## dehydrated amorphous SiO2 with strained, exposed Si sites and 1.4 free OH/nm², surface Si atom (bonded to 4 O; 2.3 Å below the adsorbate-free surface's top heavy atom) beside intact adsorbed TaCl5, θ = 0.69 nm⁻²
PBEsol ΔSCF on r²SCAN+rVV10 geometries results
remark: its lab check passed, but had no case like this; one small patch, and a learned potential made the glass; the surface is metastable, as it has a lower form; at best metastable, as a reacted form is lower; a bond of the surface opens
EB(Si 2p3/2) (adsorbate-free surface E_vac = 0, calibrated to one experimental line): 109.24 eV
ΔBE(Si 2p3/2) vs. the substrate peak: 0.67 eV

## bare Si(100) in the p(2×2) buckled-dimer reconstruction, surface Si atom (bonded to 3 Si, and to In of the adsorbate; 0.3 Å below the adsorbate-free surface's top heavy atom; one of 2 alike) beside reacted InMe3 (split into CH3In (on Si) and 2 × CH3 (on Si)), θ = 0.85 nm⁻²
PBEsol ΔSCF on r²SCAN+rVV10 geometries results
remark: its lab check passed, but had no case like this; other products may be lower
EB(Si 2p3/2) (adsorbate-free surface E_vac = 0, calibrated to one experimental line): 104.23 eV
ΔBE(Si 2p3/2) vs. the substrate peak: -0.11 eV

## clean (001) face of TiSi2 in the C54 structure, surface Si atom (bonded to 2 Si and 3 Ti, and to C of the adsorbate; 0.3 Å above the adsorbate-free surface's top heavy atom) beside reacted GaEt3 (split into C4H10Ga (on Si and Ti) and C2H5 (on Si and Ti)), θ = 0.64 nm⁻²
PBEsol ΔSCF on r²SCAN+rVV10 geometries results
remark: its lab check passed, but had no case like this; the thin slab distorts; the surface is metastable, as it has a lower form; other products may be lower
EB(Si 2p3/2) (EF = 0, calibrated to one experimental line): 99.48 eV
ΔBE(Si 2p3/2) vs. the substrate peak: 0.32 eV

## clean NiSi(010) slab (Miller indices referred to the Pnma cell with b shortest), surface Si atom (bonded to 4 Ni and Si, and to O of the adsorbate; 0.1 Å above the adsorbate-free surface's top heavy atom) beside intact adsorbed CO2, θ = 0.89 nm⁻²
PBEsol ΔSCF on r²SCAN+rVV10 geometries results
remark: its lab check passed, but had no case like this; the thin slab distorts; the surface is metastable, as it has a lower form
EB(Si 2p3/2) (EF = 0, calibrated to one experimental line): 100.06 eV
ΔBE(Si 2p3/2) vs. the substrate peak: 0.29 eV

## (111)-oriented CoSi2 with a bare surface ending in the atomic planes Si, Co, Si, surface Si atom (bonded to 3 Co and 3 Si, and to C of the adsorbate; level with the adsorbate-free surface's top heavy atom) beside reacted ZnMe2 (split into CH3Zn (on Co) and CH3 (on Si)), θ = 0.91 nm⁻²
PBEsol ΔSCF on r²SCAN+rVV10 geometries results
remark: its lab check passed, but had no case like this; other products may be lower
EB(Si 2p3/2) (EF = 0, calibrated to one experimental line): 99.17 eV
ΔBE(Si 2p3/2) vs. the substrate peak: -0.41 eV